{"formula": "Y2ScGaN4", "sg": "R-3m", "case": "in the Y2ScInN4 lattice", "xc": "PBE", "computed smallest direct gap [eV]": 1.502}